Within DFT-PBE, KBiHf2O6 (Amm2) (starting from the monoclinic Cm structure) is found to have an energy relative to the Amm2 structure of 0.00 meV/atom.
Within PBE+SOC, rhombohedral BaTiO3 (R3m) is found to have an energy relative to the Amm2 structure of -0.80 meV/atom.
Sr2ZrHfO6 (P4mm) was studied in DFT-r2SCAN (remark: doubtful: it includes the strain energy of another functional's geometry), where its energy relative to the Amm2 structure equals 0.33 meV/atom.
Within DFT-PBE, BaSrZr2O6 (Cmmm) is found to have an energy relative to the Amm2 structure of -1.31 meV/atom.
Sr2ZrTiO6 (I4/m) was studied in AM05+U, where its energy relative to the Amm2 structure equals -35.26 meV/atom.
MoRu (P-6m2) was studied in PET-MAD-S 1.6 (machine-learned potential), where its energy relative to the Amm2 structure equals -98.97 meV/atom.
Within DFT-r2SCAN, Pb2ZrTiO6 (P4mm) (remark: doubtful: it includes the strain energy of another functional's geometry) is found to have an energy relative to the Amm2 structure of -12.49 meV/atom.
Within DFT-PBE, Pb2HfTiO6 (R3m) (remark: doubtful: it includes the strain energy of another functional's geometry) is found to have an energy relative to the Amm2 structure of -0.64 meV/atom.